formula  symmetry  system  method  remark  result
Au3Sn  Pmmn  -  MACE-MPA-0 (machine-learned potential)  -  Voigt–Reuss–Hill shear modulus 7.47 GPa; Young's modulus (Voigt–Reuss–Hill average) 21.82 GPa; Poisson's ratio νH in the Hill approximation 0.461; longitudinal wave speed cL in a polycrystal 2.627 km s⁻¹; polycrystalline transverse sound velocity 0.707 km s⁻¹; ΘD (elastic) 88.89 K
Br4GeRb2  I4/mmm  -  PBEsol  without LO-TO splitting  top zone-centre optical mode 130 cm⁻¹
Ca2O6RuZn  I4/m  -  HSE06  -  frequency of the lowest Γ-point optical mode (negative values denote imaginary frequencies) -118.8 cm⁻¹
ordered Sc0.25In0.75N  Pm-3m  -  PET-OMAD-S (machine-learned potential)  -  Voigt–Reuss–Hill shear modulus 107.9 GPa; Young's modulus (Voigt–Reuss–Hill average) 270.5 GPa; elastic stiffness coefficient c11 299.6 GPa; elastic stiffness coefficient c12 124.7 GPa; elastic stiffness coefficient c44 124.1 GPa; Poisson's ratio νH in the Hill approximation 0.254
Al2S4Te  C2/m  -  rev-vdW-DF2  -  bulk elastic modulus 22 GPa
LaLiTe2  R-3m  -  PBEsol  -  ΘD (elastic) 186.2 K
Al3Ni  Pmmm  biaxially strained by -1.6% in the (001) plane  PET-OMAD-S (machine-learned potential)  without LO-TO splitting  top zone-centre optical mode 388 cm⁻¹
Fe4MnNiPd2  P4/mmm  -  r2SCAN  -  average DOS within approximately ±0.2 eV of the Fermi level 0.415 states/eV per atom; near-EF spin polarization -36.13 %; largest local spin magnetic moment μ_spin 3.768 μB
Ni5Si  Cmmm  -  r2SCAN  -  total magnetic moment per atom 0.29 μ_B/atom
I6K2MgPb  Fm-3m  -  PET-OMAD-S (machine-learned potential)  -  formation energy per atom -1.14 eV per atom
AuFe  R-3m  spin polarization neglected  r2SCAN  -  volume per atom 14.0 Å³ per atom
Bi3Ga4InP2  Imm2  -  PBEsol  -  average DOS within approximately ±0.2 eV of the Fermi level 0.110 states/eV per atom
Cu2Pd2In3Sn  Pmm2  -  MACE-MPA-0 (machine-learned potential)  without LO-TO splitting  top zone-centre optical mode 164 cm⁻¹
Y2O2Te  I4/mmm  +1% biaxial strain in the (110) plane  optB88-vdW  -  calculated band gap Eg 1.12 eV
InPbSb  P6_3mc  biaxially strained by +3% in the (0001) plane  TM  -  volume per atom 30.8 Å³ per atom
Cd3STe2  Imm2  (001)-plane biaxial strain: -3%, cell clamped out of plane  WC  -  average electron effective mass 0.08 m_0
Ag5Li4  I4/mmm  -  PET-OMat-S (machine-learned potential)  -  frequency of the lowest Γ-point optical mode (negative values denote imaginary frequencies) 49.42 cm⁻¹
MnP-type NiSi  Pnma  +2.25% shear strain between [001] and [010]  MACE-MPA-0 (machine-learned potential)  -  strain-induced change in total energy 2.039 meV/atom; σ_shear 2.397 GPa
AuPd2Tl  Fm-3m  -  LDA  -  average DOS within approximately ±0.4 eV of the Fermi level 0.424 states/eV per atom
GaNb2O8Sc  P-1  (010)-plane biaxial strain: +4.5%, cell clamped out of plane  HSE06  -  calculated Eg^dir 4.367 eV
Fe2Mn2Pt3  C2/m  -  MACE-MPA-0 (machine-learned potential)  not the ground state  Voigt–Reuss–Hill shear modulus 69.82 GPa; Young's modulus (Voigt–Reuss–Hill average) 183.8 GPa; Poisson's ratio νH in the Hill approximation 0.316; longitudinal wave speed cL in a polycrystal 4.388 km s⁻¹; polycrystalline transverse sound velocity 2.277 km s⁻¹; ΘD (elastic) 313.2 K
CdHgTe6Zn4  P3m1  -  MACE-MPA-0+D3(BJ) (machine-learned potential)  -  bulk elastic modulus 48 GPa
Nb2Cu3Ir  P63/mmc  -  LDA  -  average DOS within approximately ±0.4 eV of the Fermi level 0.892 states/eV per atom
PbZnS2  P3m1  -  PBEsol  -  formation energy per atom -0.51 eV per atom